DFT results

We ran DD-RSH-CAM on iridium incorporated on the yttrium sublattice (IrY) in YAG (yttrium aluminium garnet) and found that its distance from the Ir atom to its nearest neighbour, O (charge +4) is 2.01 Å, its displacement of the Ir atom from the lattice site (charge +4) is 0.00 Å, its distance from the Ir atom to its nearest neighbour, O (charge +3) is 2.06 Å, its displacement of the Ir atom from the lattice site (charge +3) is 0.01 Å, its distance from the Ir atom to its nearest neighbour, O (charge +2) is 2.11 Å and its displacement of the Ir atom from the lattice site (charge +2) is 0.01 Å.

When iridium incorporated on the scandium sublattice (IrSc) in cubic scandium sesquioxide (Ia3̄) (Wyckoff 8a site, 6-fold coordinated by O, mean neighbour distance 2.12 Å) is calculated with DD-RSH-CAM, the distance from the Ir atom to its nearest neighbour, O (charge +3) is 1.91 Å, the displacement of the Ir atom from the lattice site (charge +3) is 0.00 Å, the distance from the Ir atom to its nearest neighbour, O (charge +2) is 1.96 Å, the displacement of the Ir atom from the lattice site (charge +2) is 0.00 Å, the distance from the Ir atom to its nearest neighbour, O (charge +1) is 1.99 Å and the displacement of the Ir atom from the lattice site (charge +1) is 0.00 Å.